Calculated properties

r2SCAN+rVV10 gives a gain peak (mostly the symmetric N-H stretch of weakly hydrogen-bonded NH2 bonded to Ga) in the infrared difference spectrum (after less before, reacting groups only, field normal to the surface, 20 cm-1 line width) of the step N-H* + HfCl4 → N-HfCl3* + HCl on GaN(10-10) with all Ga on-top sites singly occupied by NH2 and all N on-top sites by H (1.0 nm² cell) (remark: the product may have lower forms) a harm. freq. of 3448 cm⁻¹. HISS gives Mg on Hf's site next to interstitial H in monoclinic HfO2 (P21/c) (net spin 1 μB at charge -2 and 0 μB at charge -3, in a metastable form at charge -2) (remark: one charge is never the lowest (negative U); the pair isn't bound at some charges; one vibration describes it poorly; the carrier changes its orbital on the way; such barriers missed their lab check, and real ones can be far lower) a classical barrier for electron capture at charge state -2 (configuration-coordinate diagram) of 0.33 eV and a Marcus barrier for conduction-band electron capture by the -2 charge state of 0.00 eV. rev-vdW-DF2 predicts that the band of the C-C stretch of CH bonded to two C and Hf (the lower in wavenumber of 2 such; one mode per cell) at the reacting site after the step O-H* + Hf(MeCp)2Me(OMe) → O-Hf(MeCp)Me(OMe)* + MeCpH on α-cristobalite SiO2(101) with 4.9 single silanols per nm² (1.6 nm² cell) (remark: the product may have lower forms) has an average length of the stretching bonds of 1.423 Å. r2SCAN meta-GGA gives an In atom (bonded to 5 O; 3.76 Å from the defect) at interstitial H (charge -1; as H on metal; nearest metals In at 1.8 Å, In at 2.1 Å, In at 2.3 Å, In at 2.8 Å and In at 3.5 Å) in a-In-Ga-O (cation ratio In:Ga = 3:1) (remark: not checked against measurements; a learned potential made the glass; usually not the lowest form at this charge; without the cell's charged background, about 0.2 eV higher per unit of positive charge; with the core hole its sign may differ) an In 1s XPS binding energy shift (initial-state approximation) referenced to the mean of all In sites in the defect-free film of -0.18 eV and an In 1s binding energy shift in the initial-state approximation, relative to the same atom without the defect of -0.15 eV. rev-vdW-DF2 gives SiH3CH3 on the Si-terminated PtSi(011) surface (axes b < a < c) with a precoverage of 7.6 F per nm² (1.58 nm² cell) (remark: the surface itself rearranges; the layer rearranges into a lower form than its reference; it may split as it lands; the layer has a lower arrangement that the search missed; may include a further rebuilding of the surface) a nearest-neighbour H_ads–Pt_surf distance of 1.92 Å, a C-H bond length of the adsorbed species of 1.10 Å, a C-Si bond length of the adsorbed species of 1.86 Å and a max. Si-H bond length (adsorbate) of 1.59 Å. r2SCAN+rVV10 predicts that the band of the O-H stretch of weakly hydrogen-bonded OH bonded to Ga (one mode per cell) at the reacting site before the step O-H* + WF6 → O-WF5* + HF on amorphous InGaZnO4 with 6.9 OH per nm² (1.2 nm² cell) (remark: not checked against measurements; one small patch, and a learned potential made the glass) has an infrared intensity I⊥ (per cell, field perpendicular to the surface plane) of 0.9 km/mol. RPBE gives Al_Ti at the Σ5 (310)[001] symmetrical tilt grain boundary in B1 TiN (one solute atom per 0.57 nm²) (remark: not checked against measurements) a lowest segregation energy, referenced to a substitutional site in bulk TiN (negative values favour segregation) of -0.05 eV. r2SCAN + a Boltzmann size-effect model predicts that orthorhombic Lu2Ni2In (Cmmm) ((110) top surface, current along [001], single crystal with fully diffuse surfaces, with the a axis shorter than b) (remark: not checked against measurements; its bulk resistivity comes from a calculation that missed its lab check) has an electrical resistivity at T = 295 K for a square cross-section interconnect line with 5 nm width of 22.2 uOhm cm, an electrical resistivity at T = 295 K for a square cross-section interconnect line with 10 nm width of 17.6 uOhm cm and an electrical resistivity at T = 295 K for a square cross-section interconnect line with 20 nm width of 14.9 uOhm cm. HISS + transition-state theory with a kT/h prefactor predicts that an As dangling bond bonded to three Ga in the HfO2/GaAs(110) interfacial region (1.2 Å into the GaAs from interface 2, the lower (110) face of GaAs against HfO2, total charge 0, reaction: As• + NH3 → As-NH2 + H) (remark: one path at one site in one model; the released atom ends up bonded, not free; not checked against measurements) has a base-10 logarithm of the zero-point-corrected forward rate in s⁻¹ at 125 °C of -16.4, a base-10 logarithm of the zero-point-corrected forward rate in s⁻¹ at 400 °C of -4.2, a log10 kr (s⁻¹, ZPE-corrected, T = 125 °C) of 8.8 and a log10 kr (s⁻¹, ZPE-corrected, T = 400 °C) of 10.7. LAK on r2SCAN geometries gives an O atom (bonded to 4 In; to 3 In without the defect; 2.83 Å from the defect) at an O vacancy with one H 2.8 Å away (charge -1; as H on metal; the missing O was bonded to 3 In; the metals nearest to the vacant site are In at 1.5 Å, In at 1.9 Å, In at 2.3 Å, In at 2.8 Å and In at 3.4 Å) in a-In-Zn-O (cation ratio In:Zn = 5:1) (remark: such values missed their lab check; a learned potential made the glass; metals trap two of the electrons, and in HSE06 such forms are almost never as stable as charge +1) an oxygen-17 quadrupolar coupling C_Q of -2.01 MHz. r2SCAN ΔSCF gives substitutional Sc on the Al site paired with substitutional Ge on the Al site in wurtzite AlN (charge +1, atom: Ge with 4 N at 1.85 to 1.89 Å, part of the defect) (remark: such values missed their lab check) a Ge 2p core-level shift with respect to Ge_Al in the +1 charge state of -0.07 eV, an initial-state component of the Ge 2p XPS chemical shift, referenced to germanium substituting for aluminum in the +1 charge state of -0.05 eV and a core-hole screening contribution to the Ge 2p binding-energy shift with respect to substitutional Ge_Al with charge +1 of -0.02 eV. PBEsol on HSE06 geometries gives substitutional Sb on the Si site paired with substitutional P on the Ge site in zinc blende Si0.5Ge0.5 (F-43m) (an ordered alloy, charge +1, spin 1/2, about C3v symmetry, nucleus: P with 3 Si at 2.29 Å and 1 Sb at 2.76 Å, part of the defect and with the most spin) (remark: the isotropic part lacks core polarization; in a test radical the isotropic part was over 25% off the all-electron value) an isotropic ³¹P hyperfine coupling constant of 409 MHz and a ³¹P anisotropic hyperfine coupling constant b (A∥ = a + 2b) of 62.3 MHz. r2SCAN meta-GGA predicts that an O vacancy holding one H in amorphous Sn-Zn oxide (Sn:Zn = 1:2) (charge 0, with H bonded to Zn at 1.67 Å, Zn at 1.69 Å, Zn at 2.00 Å, and 2.45 Å from the nearest O) (remark: a learned potential made the glass) has a Bader charge of the hydrogen atom of -0.43 e. r2SCAN+rVV10 gives a single rhenium atom on the (111) face of gold (remark: this method missed its lab check on barriers) a lowest hopping diffusion barrier of 0.123 eV and a surface exchange barrier of 0.472 eV. a collision-limit estimate on CCSD(T)//PBE0-D3(BJ) with Lindemann falloff predicts that the gas-phase reaction Ni(tmeda)Cl2 → NiCl2 + tmeda (tmeda: tetramethylethylenediamine) (remark: not checked against measurements; the program warned about an electronic state) has a lg(k_upper / s⁻¹) at 300 °C, 100 Pa of N2 of -4.6. HSE06 hybrid DFT gives interstitial Pd in cubic ordered Ga0.875Al0.125As (F-43m) (an ordered alloy) (remark: this charge state isn't settled) a d_min(Pd–As), q = +2 of 2.46 Å and a d_min(Pd–Ga), q = 0 of 2.44 Å. ωB97M-V//PBE0-D3(BJ) gives the gas-phase reaction Cr(CO)5(CNMe) → Cr(CO)5 + CNMe (CNMe: methyl isocyanide) (remark: this method missed its lab check) a Gibbs energy change on reaction at 700 K and 1 bar of 64 kJ mol⁻¹. PBEsol ΔSCF on r2SCAN geometries predicts that substitutional Nb on the Ti site in tetragonal SrTiO3 (I4/mcm) (charge +1, atom: O with 1 Nb at 1.96 Å, 1 Ti at 2.01 Å and 4 Sr at 2.67 to 2.94 Å, 2.0 Å from the defect) (remark: such values missed their lab check) has an oxygen 1s core-electron binding energy minus its value at the same site in the defect-free lattice of 0.29 eV and an O 1s binding energy minus its site-averaged value in the defect-free lattice of 0.29 eV. r2SCAN meta-GGA predicts that Mg at the coincidence interface of Rh(111) with bcc Ta(110) (one solute atom per 0.75 nm², matched at 6:5 surface cells, rotated by 19.5°, Ta strained by -0.4% and -2.4%) (remark: not checked against measurements; an idealized interface, with no sites tried inside the Ta) has a lowest segregation energy, referenced to a substitutional site in bulk Rh (negative values favour segregation) of -0.14 eV. r2SCAN meta-GGA predicts that substitutional Hf on the Al site paired with substitutional C on the Al site in alpha-Al2O3 (R-3c) (charge +2) has an average partial charge from Bader analysis of 3 oxygen atoms 1.8 Å away from the defect center of -1.52 e, an average partial charge from Bader analysis of 3 oxygen atoms 2.1 Å away from the defect center of -1.37 e, an average partial charge from Bader analysis of 2 aluminum atoms 3.2 Å away from the defect center of 2.51 e, an average partial charge from Bader analysis of 3 oxygen atoms 3.3 Å away from the defect center of -1.57 e, an average partial charge from Bader analysis of 3 aluminum atoms 3.8 Å away from the defect center of 2.51 e and an average partial charge from Bader analysis of 3 oxygen atoms 4.2 Å away from the defect center of -1.67 e. HSE06 hybrid DFT predicts that substitutional Co on the As site in monoclinic As2Se3 (on the 4e site with 3 Se neighbours at a mean 2.42 Å, with the pure elements as reservoirs) (remark: a hybrid suits this metal reservoir poorly; not checked against measurements) has an E_form (EF at midgap) of -0.35 eV, a defect charge state q (EF at midgap) of -1 e, a defect formation energy at the valence band maximum (q = +2) of -0.32 eV, a defect formation energy at the valence band maximum (q = 0) of 0.23 eV and a defect formation energy at the valence band maximum (q = -1) of 0.67 eV. ωB97X-D3(BJ) gives the product complex of the gas-phase abstraction Cu(iPr-amd) + O → Cu(CH3CH(CH3)NC(CH2)NCH(CH3)CH3) + OH (triplet; iPr-amd: N,N'-diisopropylacetamidinate) a relative entropy at 298 K and 1 bar (vs. separated reactants) of -118.9 J/(mol K), an additional inter-reactant Cu–O bond distance of 1.79 Å, a Cu–O Mayer BO (additional inter-reactant bond) of 1.06, a q_Hirshfeld (first reactant fragment) of 0.50 e and a spin density summed over the first reactant's atoms of 1.85. RPBE on r2SCAN geometries gives Bi migration by the vacancy mechanism in RuAl (Pm-3m) (on Al's site, paired with a vacancy of Al) (remark: not checked against measurements; a structure wasn't relaxed in its final electronic state; an upper bound; activation energies built on it missed their lab check) an Em (3D) of 3.14 eV and a highest transition-state energy among the impurity hops, referenced to the ground-state impurity–vacancy complex of 2.67 eV. HSE06 hybrid DFT gives an added O atom (bonded to 2 Si at 1.60 to 1.61 Å with an angle of 160°; 2.2 Å into the amorphous SiO2 from the interface) at a Si dangling bond (backed by two O and one Si) with added O (charge -1; 1.8 Å into the amorphous SiO2 from the interface) in a stack of SiO2-covered Si(110) (remark: one small model of the interface) a ground-state IAO charge of O of -0.92 e. HSE06 hybrid DFT predicts that a native Si interstitial paired with a substitutional Sb impurity in diamond cubic Si (Fd-3m) (net spin 0 μB at charge +1 and 1 μB at charge 0, in a metastable form at charge +1 and 0) (remark: such barriers missed their lab check, and real ones can be far lower) has a Marcus barrier for conduction-band electron capture by the +1 charge state of 0.10 eV. RPBE on rescaled r2SCAN geometries gives an unsupported (112) film with a thickness of 0.66 nm, made of tetragonal NbP (I4_1md) (6 atomic layers, unlike faces with the top one Nb-terminated, with 3.4 F atoms/nm² adsorbed in an ordered layer on the top face) (remark: this method missed its lab check on elements' work functions) a (Φ_top + Φ_bottom)/2 of 4.33 eV. rev-vdW-DF2 on r2SCAN+rVV10 geometries predicts that one Pb atom on free-standing monolayer 1T-TiS2 with one S vacancy in the upper face (remark: the same calculation in r2SCAN+rVV10 missed its lab check) has an adsorption energy at the most stable site, relative to the isolated atom (positive = bound) of 3.31 eV, a transition-state energy for penetration relative to the free atom of 0.28 eV, an energy at the most stable site relative to an adatom on the pristine sheet of 0.09 eV and a relative energy of the pass-through transition state (zero: adatom on pristine sheet) of 3.68 eV. HSE06-D3(BJ)//r2SCAN+rVV10 gives the reaction ZrI3* + F* → Zr vacancy + ZrFI3(g) at a top Zr atom (originally bonded to 6 F; already out on the surface, 6.4 Å from its lattice site) on F-terminated m-ZrO2(-111) (18.0 F nm⁻²) (in a rebuilt form of the surface, 1.33 nm² cell) (remark: not checked against measurements; the surface has many rebuilt forms, and lower ones may exist; the surface is metastable, as it has a lower form) an etch product desorption energy of 2.57 eV. ωB97X-D3(BJ) predicts that gaseous Y(OH)(OEt)2 (name: diethoxo(hydroxo)yttrium) has a stockholder (Hirshfeld) charge on Y of 0.97 e, a Hirshfeld charge of the hydroxo ligand of -0.33 e and a Hirshfeld charge per ethoxo ligand of -0.32 e. ωB97M-V/C-PCM//B3LYP-D4 predicts that the breaking of the Nb-O bond in a cluster model of Nb2O5, NbO(OH)2-ONbO(OH)2, by HF with H3O⁺ participation in the aqueous phase (3 further explicit waters, etchant at 1 mol/L, its parts already together, a path on which the metal first binds the new group) (remark: this method missed its lab check; includes the metal's uptake of water; the metal may hold too few waters; forms with a further bridge, which can be much lower, were left out) has a first transition-state free energy with respect to infinitely separated reactants (niobium–fluorine bond formation and hydrogen transfer, 25 °C) of -54.0 kJ mol⁻¹, a free energy at 25 °C of the intermediate with the bond unbroken and a new non-aqua ligand on the metal centre, relative to the isolated reactants of -119.9 kJ mol⁻¹, a G_rel(TS2) at 25 °C (Nb–O bond rupture, isolated reactants = 0) of -78.8 kJ mol⁻¹ and a relative free energy of the product complex (PC) at 25 °C, with the sum of the isolated reactants set to zero of -119.0 kJ mol⁻¹. rev-vdW-DF2 gives the band of the bend of CH bonded to two C, Pt and Ru (the highest in wavenumber of 8 such; one mode per cell) at the reacting site after the step Pt(MeCp)Me3 → C9H15Pt* + H* (Pt(MeCp)Me3 dissociates at a C-H bond of the ring's methyl) on adsorbate-free Ru(0001) (1.0 nm² cell) (remark: not checked against measurements; the product may have lower forms) an infrared intensity I⊥ (per cell, field perpendicular to the surface plane) of 1.2 km/mol. harmonic transition-state theory on RPBE//rev-vdW-DF2 gives the reaction TiCl4* → TiCl3* + Cl* on Al-terminated γ-TiAl(110) precovered with 6.6 C2H5 per nm² (1.37 nm² cell) (remark: the surface itself rearranges; may include the slab's own magnetism; the program warned about an electronic state; an adsorbed state may be short-lived; the saddle has no imaginary mode on a rigid slab; the layer rearranges into a higher form than its reference, and a lower one may exist; may include a further rebuilding of the surface; may be too fast, as any rise to the separated fragments isn't counted; the reactant is unbound in this method, so this means little) a log10 of the forward rate constant in s⁻¹ at 200 °C of -13.5, a log10 of the forward rate constant in s⁻¹ at 300 °C of -8.9 and a log10 of the forward rate constant in s⁻¹ at 400 °C of -5.7.